Simulation summary

crystal  space group  system  functional  density of states within about 0.2 eV of the Fermi level [states/eV per atom]  spin polarisation near the Fermi level [%]  largest spin moment on one atom [μB]
MnLaNP  P4/nmm  biaxially strained by +3% in the (001) plane  r²SCAN  0.166  17.53  1.991